crystal	space group	system	method	remark	top optical phonon [cm-1]
HgZn4SeTe4	Cm	+1.5% biaxial strain in the (001) plane	DFT-HSE06	without LO-TO splitting	201
La2Au3Ga	Pmm2	on the lattice of Sr2Au3Ga	PET-OMAD-S (machine-learned potential)	without LO-TO splitting	193
IrNiCuAl3	P4mm	-	DFT-PBEsol	without LO-TO splitting	405
BaFe2Sb2	I4/mmm	-	PET-OMat-S (machine-learned potential)	not the ground state; without LO-TO splitting	242